Computed values

[r²SCAN on r²SCAN+rVV10 geometries] dried amorphous SiO2, with strained, exposed Si and 1.4 free OH per nm², Si atom (in C4H13N2Si; bonded to H and 2 N, and to O of the surface) of reacted SiH(NMe2)3 (split into C4H13N2Si (on O) and C2H6N (on Si)), coverage 0.69 per nm² (remark: one small patch, and a learned potential made the glass; the surface is metastable, as it has a lower form; other products may be lower): Bader charge of Si (ground state) = 3.02 e, Bader charge of Si (with the core hole, counting its charge) = 2.83 e, adsorbate's gain of Bader electrons with the core hole (which overstates the charge transfer) = 0.22
[r²SCAN on r²SCAN+rVV10 geometries] Si(100)-(2×1), with one H on each dimer atom, Si atom (in C4H12NSi; bonded to 2 H and N, and to Si of the surface) of the adsorbed product of the step Si-H* + SiH2(NEt2)2 → Si-SiH2(NEt2)* + HNEt2, coverage 0.85 per nm² (remark: the product may have lower forms): Bader charge of Si (ground state) = 2.22 e, Bader charge of Si (with the core hole, counting its charge) = 1.24 e, adsorbate's gain of Bader electrons with the core hole (which overstates the charge transfer) = 0.91